First-principles data

Formula  Space group  System  Functional  Ionization potential [eV]  measured
calcium diselenite (CaSe2O5)  C2/c, #15  (0 0 1) surface plane, 13.4 Å thick  PBEsol  6.60  -
In4GaN5  Imm2, #44  (1 0 0) surface plane, 6.9 Å thick  r2SCAN  5.41  -
cadmium fluoride (CdF2)  P4_2/mnm, #136  (1 1 0) surface plane, 18.1 Å thick  BEEF-vdW  8.31  CdF2 (Fm-3m): ionisation energy = 11.7 eV (photoemission threshold, UPS)
Mg2Pb3S3Se2  R3m, #160  (11-20) surface plane, 4.0 Å thick  MS2  5.42  -
Mo2S3Te  C2/m  sheet, 2 layers  rVV10  5.98  -
ScAlN2  -  film, in (001) orientation,, thickness ≈ 8 Å, indexed as {100} in the underlying cubic cell, Y substituted for the outermost Sc  HSE06  1.88  -
InGa2Te2Se  Cm, #8  two-dimensional (2D) nanosheet, 1-layer-thick film  r²SCAN+D3(BJ)  5.27  -
C3NH5Br  P-1, #2  two-dimensional (2D) nanosheet, 1-layer-thick film  r²SCAN+D3(BJ)  7.09  -